Simulation summary

An O atom (bonded to 3 Ga; 2.27 Å from the defect) at interstitial H (charge +1; as a hydroxyl; nearest metals Ga at 2.4 Å, Ga at 2.4 Å, Ga at 2.8 Å, Zn at 3.0 Å and Ga at 3.1 Å) in In-Ga-Zn oxide (amorphous, 1:4:1 metal atomic ratio) was studied in HSE06 on r²SCAN geometries (remark: such values missed their lab check; a learned potential made the glass), where its ¹⁷O quadrupolar coupling constant C_Q equals 5.18 MHz.
Within r²SCAN, an O atom (bonded to 1 In, 1 Ga and 2 Zn at 1.94 to 2.14 Å) in In-Ga-Zn oxide (amorphous, 2:1:3 metal atomic ratio) (undefected host, quenched structure no. 6) (remark: such values missed their lab check; a learned potential made the glass; the sign means little, as η is near 1) is found to have a ¹⁷O quadrupolar coupling constant C_Q of 3.99 MHz and an EFG asymmetry parameter η of 0.92.
An O atom (bonded to 1 In and 2 Ga; 3.52 Å from the defect) at an O vacancy holding one H (charge +1; as H on metal; the missing O was bonded to 1 In and 2 Ga; nearest metals Ga at 1.7 Å, In at 2.1 Å, Ga at 2.3 Å, Ga at 3.2 Å and Ga at 3.4 Å) in amorphous indium gallium oxide with an atomic In:Ga ratio of 1:5 was studied in LAK on r²SCAN geometries (remark: such values missed their lab check; a learned potential made the glass), where its ¹⁷O quadrupolar coupling constant C_Q equals 5.23 MHz.
Within HSE06 on r²SCAN geometries, an O atom (bonded to 3 Ga; 2.71 Å from the defect) at an O vacancy with one H 3.0 Å away (charge -1; as H on metal; the missing O was bonded to 3 Ga; the metals nearest to the vacant site are Ga at 1.0 Å, Ga at 1.8 Å, Ga at 2.5 Å, Ga at 3.0 Å and Ga at 3.2 Å) in Ga$_2$O$_3$ in the amorphous phase (remark: such values missed their lab check; a learned potential made the glass; metals trap two of the electrons; includes a lasting rearrangement of the glass) is found to have a ¹⁷O quadrupolar coupling constant C_Q of 6.03 MHz.
Within LAK on r²SCAN geometries, an O atom (bonded to 2 In and 2 Ga; 3.02 Å from the defect) at an O vacancy (charge 0; the missing O was bonded to 1 In and 2 Ga; nearest metals In at 1.5 Å, Ga at 1.6 Å, Ga at 2.4 Å, Zn at 2.7 Å and In at 3.4 Å) in In-Ga-Zn oxide (amorphous, 3:1:1 metal atomic ratio) (remark: such values missed their lab check; a learned potential made the glass) is found to have a ¹⁷O quadrupolar coupling constant C_Q of 3.02 MHz.
An O atom (bonded to 2 In and 1 Ga; 1.44 Å from the defect) at interstitial H (charge +1; as a hydroxyl; nearest metals Ga at 2.4 Å, Ga at 2.7 Å, In at 2.8 Å, In at 2.8 Å and In at 2.8 Å) in amorphous In-Ga oxide (In:Ga = 1:1) was studied in HSE06 on r²SCAN geometries (remark: such values missed their lab check; a learned potential made the glass), where its ¹⁷O quadrupolar coupling constant C_Q equals 2.65 MHz.
An O atom (bonded to 2 Ga and 1 Zn; 2.69 Å from the defect) at an O vacancy holding one H (charge +1; as H on metal; the missing O was bonded to 1 In and 2 Ga; nearest metals Ga at 1.6 Å, Ga at 2.8 Å, In at 2.8 Å, In at 2.9 Å and Zn at 3.2 Å) in In-Ga-Zn oxide (amorphous, 1:2:1 metal atomic ratio) was studied in HSE06 on r²SCAN geometries (remark: such values missed their lab check; a learned potential made the glass), where its ¹⁷O quadrupolar coupling constant C_Q equals 5.55 MHz.
Within LAK on r²SCAN geometries, an O atom (bonded to 4 Zn; 3.30 Å from the defect) at an O vacancy (charge 0; the missing O was bonded to 4 Zn; nearest metals Zn at 1.5 Å, Zn at 1.5 Å, Zn at 1.9 Å, Zn at 2.4 Å and Zn at 3.4 Å) in amorphous Ga-Zn oxide (Ga:Zn = 1:5) (remark: such values missed their lab check; a learned potential made the glass) is found to have a ¹⁷O quadrupolar coupling constant C_Q of 2.31 MHz.
Within HSE06 on r²SCAN geometries, an O atom (bonded to 2 Ga and 1 Zn at 1.82 to 2.05 Å) (the higher in coupling of 2 such) in amorphous Ga-Zn oxide (Ga:Zn = 2:1) (defect-free, quenched sample 4) (remark: such values missed their lab check; a learned potential made the glass; the sign means little, as η is near 1) is found to have a ¹⁷O quadrupolar coupling constant C_Q of 5.22 MHz.
An O atom (bonded to 2 In and 1 Ga; 3.08 Å from the defect) at an O vacancy (charge +2; the missing O was bonded to 2 In and 1 Ga; nearest metals Ga at 2.6 Å, In at 2.6 Å, In at 2.8 Å, In at 3.2 Å and In at 3.4 Å) in amorphous indium gallium oxide with an atomic In:Ga ratio of 2:1 was studied in LAK on r²SCAN geometries (remark: such values missed their lab check; a learned potential made the glass; includes a lasting rearrangement of the glass), where its ¹⁷O quadrupolar coupling constant C_Q equals 5.55 MHz.
Within r²SCAN, an O atom (bonded to 1 Ga and 3 Zn; 3.22 Å from the defect) at an O vacancy (charge 0; the missing O was bonded to 1 Ga and 3 Zn; nearest metals Zn at 1.5 Å, Ga at 1.7 Å, Zn at 2.2 Å, Zn at 2.2 Å and Zn at 3.3 Å) in amorphous gallium zinc oxide with an atomic Ga:Zn ratio of 1:2 (remark: such values missed their lab check; a learned potential made the glass; the sign means little, as η is near 1) is found to have a ¹⁷O quadrupolar coupling constant C_Q of 3.82 MHz and an EFG asymmetry parameter η of 0.90.
An O atom (bonded to 1 Ga and 2 Zn; 3.59 Å from the defect) at an O vacancy (charge +2; the missing O was bonded to 4 Zn; nearest metals Zn at 2.5 Å, Zn at 2.6 Å, Zn at 2.6 Å, Zn at 2.9 Å and Zn at 3.0 Å) in In-Ga-Zn oxide (amorphous, 5:1:6 metal atomic ratio) was studied in HSE06 on r²SCAN geometries (remark: such values missed their lab check; a learned potential made the glass), where its ¹⁷O quadrupolar coupling constant C_Q equals 6.11 MHz.
An O atom (bonded to 2 In, 1 Ga and 1 Zn; 3.71 Å from the defect) at an O vacancy with one H 2.3 Å away (charge -1; as H on metal; the missing O was bonded to 3 In and 1 Ga; the metals nearest to the vacant site are Ga at 1.8 Å, In at 2.1 Å, In at 2.3 Å, In at 2.7 Å and Zn at 3.0 Å) in amorphous In-Ga-Zn oxide (In:Ga:Zn = 3:1:2) was studied in r²SCAN (remark: such values missed their lab check; a learned potential made the glass; the structure isn't a minimum in HSE06; it may ionize in a larger cell; metals trap two of the electrons, and in HSE06 such forms are almost never as stable as charge +1), where its ¹⁷O quadrupolar coupling constant C_Q equals -3.13 MHz and its EFG asymmetry parameter η equals 0.54.
An O atom (bonded to 2 In and 1 Zn; to 2 In and 2 Zn without the defect; 2.52 Å from the defect) at interstitial H (charge -1; as H on metal; nearest metals Zn at 1.8 Å, In at 1.8 Å, In at 2.7 Å, Zn at 3.3 Å and Zn at 3.3 Å) in amorphous In-Ga-Zn oxide (In:Ga:Zn = 3:2:1) was studied in HSE06 on r²SCAN geometries (remark: such values missed their lab check; a learned potential made the glass; usually not the lowest form at this charge; the sign means little, as η is near 1), where its ¹⁷O quadrupolar coupling constant C_Q equals 4.66 MHz.
Within r²SCAN, an O atom (bonded to 3 Ga at 1.84 to 1.89 Å) in amorphous indium gallium oxide with an atomic In:Ga ratio of 1:2 (undefected host, quenched structure no. 3) (remark: such values missed their lab check; a learned potential made the glass) is found to have a ¹⁷O quadrupolar coupling constant C_Q of 6.45 MHz and an EFG asymmetry parameter η of 0.25.
An O atom (bonded to 2 Ga and 1 Zn; 3.40 Å from the defect) at an O vacancy (charge 0; the missing O was bonded to 1 In and 2 Zn; nearest metals Zn at 1.8 Å, In at 1.8 Å, Zn at 1.8 Å, In at 3.4 Å and In at 3.4 Å) in In-Ga-Zn oxide (amorphous, 1:3:2 metal atomic ratio) was studied in HSE06 on r²SCAN geometries (remark: such values missed their lab check; a learned potential made the glass), where its ¹⁷O quadrupolar coupling constant C_Q equals 5.09 MHz.
Within r²SCAN, an O atom (bonded to 2 In and 3 Zn at 1.99 to 2.29 Å) in amorphous indium zinc oxide with an atomic In:Zn ratio of 1:2 (undefected host, quenched structure no. 4) (remark: such values missed their lab check; a learned potential made the glass) is found to have a ¹⁷O quadrupolar coupling constant C_Q of -2.53 MHz and an EFG asymmetry parameter η of 0.68.
Within r²SCAN, an O atom (bonded to 2 In and 2 Ga; to 1 In and 2 Ga without the defect; 3.89 Å from the defect) at interstitial H (charge +1; as a hydroxyl; nearest metals Ga at 2.5 Å, In at 2.5 Å, Ga at 2.7 Å, In at 2.7 Å and Ga at 3.0 Å) in amorphous In-Ga oxide (In:Ga = 3:1) (remark: such values missed their lab check; a learned potential made the glass; includes a lasting rearrangement of the glass) is found to have a ¹⁷O quadrupolar coupling constant C_Q of -1.94 MHz and an EFG asymmetry parameter η of 0.34.
Within HSE06 on r²SCAN geometries, an O atom (bonded to 2 Ga and 1 Zn at 1.80 to 2.15 Å) in amorphous gallium zinc oxide with an atomic Ga:Zn ratio of 5:1 (undefected host, quenched structure no. 6) (remark: such values missed their lab check; a learned potential made the glass) is found to have a ¹⁷O quadrupolar coupling constant C_Q of 5.84 MHz.
An O atom (bonded to 1 Ga and 3 Zn; to 1 Ga and 2 Zn without the defect; 3.19 Å from the defect) at an O vacancy with one H 4.0 Å away (charge +1; as H on metal; the missing O was bonded to 1 In and 2 Zn; the metals nearest to the vacant site are Zn at 1.8 Å, In at 2.2 Å, Zn at 2.3 Å, In at 2.8 Å and Ga at 3.1 Å) in amorphous InGaZnO$_4$ generated with a cooling rate of 270 K/ps was studied in HSE06 on r²SCAN geometries (remark: such values missed their lab check; a learned potential made the glass; includes a lasting rearrangement of the glass), where its ¹⁷O quadrupolar coupling constant C_Q equals -3.91 MHz.
Within HSE06 on r²SCAN geometries, an O atom (bonded to 1 In and 3 Zn at 1.87 to 2.24 Å) in In-Ga-Zn oxide (amorphous, 1:1:4 metal atomic ratio) (undefected host, quenched structure no. 5) (remark: such values missed their lab check; a learned potential made the glass; the sign means little, as η is near 1) is found to have a ¹⁷O quadrupolar coupling constant C_Q of 2.03 MHz.
An O atom (bonded to 3 In at 2.05 to 2.16 Å) in amorphous In-Ga-Zn oxide (In:Ga:Zn = 2:3:1) (defect-free, quenched sample 5) was studied in r²SCAN (remark: such values missed their lab check; a learned potential made the glass), where its ¹⁷O quadrupolar coupling constant C_Q equals 4.07 MHz and its EFG asymmetry parameter η equals 0.46.
An O atom (bonded to 3 Ga; 3.33 Å from the defect) at interstitial H (charge -1; as a hydroxyl; nearest metals Zn at 2.2 Å, Zn at 2.4 Å, Ga at 2.5 Å, Ga at 3.0 Å and Ga at 3.0 Å) in amorphous gallium zinc oxide with an atomic Ga:Zn ratio of 1:1 was studied in r²SCAN (remark: such values missed their lab check; a learned potential made the glass; metals trap two of the electrons; includes a lasting rearrangement of the glass), where its ¹⁷O quadrupolar coupling constant C_Q equals 5.48 MHz and its EFG asymmetry parameter η equals 0.39.
An O atom (neighbours In at 2.01 Å (which has 5 O), In at 2.08 Å (6 O); 3.85 Å from the defect) at an O vacancy (charge +2; the missing O was bonded to 2 In and 1 Ga; nearest metals Ga at 1.3 Å, In at 2.4 Å, In at 2.5 Å, Zn at 2.9 Å and In at 3.3 Å) in In-Ga-Zn oxide (amorphous, 10:1:1 metal atomic ratio) was studied in LAK on r²SCAN geometries (remark: such values missed their lab check; a learned potential made the glass; includes a lasting rearrangement of the glass), where its ¹⁷O quadrupolar coupling constant C_Q equals -4.99 MHz and its EFG asymmetry parameter η equals 0.82.
Within r²SCAN, an O atom (bonded to 2 In, 1 Ga and 1 Zn; to 3 In and 1 Ga without the defect; 1.87 Å from the defect) at an O vacancy (charge 0; the missing O was bonded to 2 In, 1 Ga and 1 Zn; nearest metals Ga at 2.2 Å, Zn at 2.2 Å, In at 2.3 Å, In at 2.6 Å and In at 3.0 Å) in In-Ga-Zn oxide (amorphous, 2:1:1 metal atomic ratio) (remark: such values missed their lab check; a learned potential made the glass; includes a lasting rearrangement of the glass) is found to have a ¹⁷O quadrupolar coupling constant C_Q of 2.83 MHz and an EFG asymmetry parameter η of 0.84.
An O atom (bonded to 1 In, 1 Ga and 2 Zn at 1.87 to 2.30 Å) in In-Ga-Zn oxide (amorphous, 1:1:2 metal atomic ratio) (undefected host, quenched structure no. 7) was studied in r²SCAN (remark: such values missed their lab check; a learned potential made the glass), where its ¹⁷O quadrupolar coupling constant C_Q equals -3.17 MHz and its EFG asymmetry parameter η equals 0.73.
Within r²SCAN, an O atom (bonded to 3 In and 1 Zn; 3.89 Å from the defect) at an O vacancy with one H 4.1 Å away (charge +1; as H on metal; the missing O was bonded to 4 In; the metals nearest to the vacant site are In at 2.2 Å, In at 2.3 Å, In at 2.5 Å, In at 2.7 Å and Zn at 2.9 Å) in amorphous indium zinc oxide with an atomic In:Zn ratio of 5:1 (remark: such values missed their lab check; a learned potential made the glass) is found to have a ¹⁷O quadrupolar coupling constant C_Q of 1.82 MHz and an EFG asymmetry parameter η of 0.66.
Within r²SCAN, an O atom (bonded to 1 In, 1 Ga and 2 Zn; 3.38 Å from the defect) at an O vacancy (charge +2; the missing O was bonded to 2 In and 1 Ga; nearest metals Ga at 2.0 Å, In at 2.4 Å, In at 2.4 Å, Zn at 3.1 Å and Ga at 3.3 Å) in In-Ga-Zn oxide (amorphous, 2:1:2 metal atomic ratio) (remark: such values missed their lab check; a learned potential made the glass) is found to have a ¹⁷O quadrupolar coupling constant C_Q of 2.97 MHz and an EFG asymmetry parameter η of 0.64.